First-principles data

1. fluorine-functionalized amorphous HfO2 at a coverage of 6.7 F/nm², reaction MoO2Cl2 → MoO2Cl* + Cl* at a full inhibitor layer of butanethiol (bound by BuSH + F* → C4H9S* + HF; 4.2 per nm²), 1.19 nm² of surface per supercell: rev-vdW-DF2//r2SCAN+rVV10 (remark: not checked against measurements; one patch of a glass that a learned potential made; other bonds change too; the slab has a lower form) reaction energy (from the separated reactants to the adsorbed products) 0.02 eV